Calculated properties

According to DFT-HSE06, a nanosheet of Bi1 Sb1 Sn1 Te4 (space group R3m) (2-layer-thick film) (remark: doubtful) has an ionization potential (IP) of 4.95 eV.
At the DFT (LDA) level, gamma-lithium aluminate (001) (slab thickness = 9.4 Å) shows an ionization potential (IP) of 6.63 eV.